Computed values

Formula & Space group & System & Theory & Remark & Result \\
\hline
Ba$_{2}$Pd$_{3}$In & #166 & neutral indium-on-barium antisite defect (In$_{\mathrm{Ba}}$), 24-atom cell & TM & - & mean density of states in a window of roughly ±0.4 eV centred on E$_{F}$ 0.503 states/eV per atom \\
In$_{2}$GeSTe$_{2}$ & #156 & neutral tellurium monovacancy (V$_{\mathrm{Te}}$) (next to 6 In), 24-atom cell & TASK & - & mean density of states in a window of roughly ±0.4 eV centred on E$_{F}$ 0.240 states/eV per atom \\
ZrV$_{2}$Te$_{6}$ & - & phosphorus-on-tellurium substitution (P$_{\mathrm{Te}}$) (next to 2 V and 1 Zr) in a sheet, 1 in 18 & DFT-r2SCAN & - & mean density of states in a window of roughly ±0.4 eV centred on E$_{F}$ 0.479 states/eV per atom; largest local spin magnetic moment μ$_{spin}$ 1.724 μ_B \\
RuPt$_{2}$Al$_{4}$ & #166 & cobalt-on-platinum substitution (Co$_{\mathrm{Pt}}$), 1 in 8 & HISS & - & mean density of states in a window of roughly ±0.4 eV centred on E$_{F}$ 0.271 states/eV per atom \\
Ti$_{4}$Fe$_{3}$Pd & #123 & neutral iron monovacancy (V$_{\mathrm{Fe}}$) (site 1 of 3), 32-atom cell & DFT-r2SCAN & doubtful & mean density of states in a window of roughly ±0.4 eV centred on E$_{F}$ 0.724 states/eV per atom; spin polarization P close to the Fermi level -8.47 %; net spin magnetisation per cell 3.35 μ_B; largest local spin magnetic moment μ$_{spin}$ 2.020 μ_B \\
LaIr$_{2}$Ge$_{2}$ & #129 & - & r2SCAN+SOC & - & mean density of states in a window of roughly ±0.4 eV centred on E$_{F}$ 0.477 states/eV per atom \\
Y8As3Te4Se & R-3m & - & HISS & - & mean density of states in a window of roughly ±0.4 eV centred on E$_{F}$ 0.326 states/eV per atom \\
RuRhAl$_{2}$ & #225 & neutral ruthenium monovacancy (V$_{\mathrm{Ru}}$), 32-atom cell & AM05 & doubtful & mean density of states in a window of roughly ±0.4 eV centred on E$_{F}$ 0.394 states/eV per atom \\
Mn$_{2}$FePt$_{2}$Ni$_{7}$ & #65 & neutral manganese monovacancy (V$_{\mathrm{Mn}}$), 24-atom cell & DFT-HSE06 & doubtful: the cells may be in different spin or electronic states, so their differences needn't come from the stated change & mean density of states in a window of roughly ±0.4 eV centred on E$_{F}$ 0.301 states/eV per atom; spin polarization P close to the Fermi level -28.83 %; net spin magnetisation per cell 32.13 μ_B \\
Ba$_{2}$CuGe$_{3}$ & #69 & neutral germanium monovacancy (V$_{\mathrm{Ge}}$) (site 1 of 2), 24-atom cell & HSE12 & - & mean density of states in a window of roughly ±0.4 eV centred on E$_{F}$ 0.258 states/eV per atom \\
W3MoCu2Al10 & P4/mmm & Zn substituting for Al (next to 6 Al, 2 Cu, 1 Mo and 3 W), 1 in 20 & DFT-HSE06 & - & mean density of states in a window of roughly ±0.4 eV centred on E$_{F}$ 0.094 states/eV per atom \\
YPt2Ge & Pnma & - & r2SCAN+SOC & - & mean density of states in a window of roughly ±0.4 eV centred on E$_{F}$ 0.334 states/eV per atom \\
HfZr$_{4}$TiN$_{6}$ & #156 & - & optB88-vdW & - & mean density of states in a window of roughly ±0.4 eV centred on E$_{F}$ 0.356 states/eV per atom \\
Ta$_{2}$WSe$_{2}$Te$_{4}$ & #156 & - & OFR2 & - & mean density of states in a window of roughly ±0.4 eV centred on E$_{F}$ 0.564 states/eV per atom \\
RhPt$_{2}$ & #141 & - & WC & - & mean density of states in a window of roughly ±0.4 eV centred on E$_{F}$ 1.618 states/eV per atom \\
Pt$_{3}$In & #194 & neutral indium monovacancy (V$_{\mathrm{In}}$), 24-atom cell & r2SCAN+SOC & - & mean density of states in a window of roughly ±0.4 eV centred on E$_{F}$ 0.855 states/eV per atom \\